SrGa4 (No. 139)
functional: r2SCAN
mass per unit volume: 5.82 g cm⁻³
E_coh per atom: 3.11 eV/atom
total DOS at the Fermi energy: 0.18 per eV per atom

Sc3Co (Cmcm)
functional: PBE
mass per unit volume: 3.96 g cm⁻³
ΔE vs. competing phases: 19 meV atom⁻¹
E_coh per atom: 4.56 eV/atom
total DOS at the Fermi energy: 1.36 per eV per atom

Li2InGaTe4 (No. 82)
functional: r2SCAN+rVV10
enthalpy of formation: -0.73 eV/atom

cristobalite-type BPO4, gap: G0W0
functional: the Bethe-Salpeter equation (on r2SCAN's bands, from G0W0's gap)
computed lowest dipole-allowed excitonic transition energy (using the G_0W_0 gap): 10.80 eV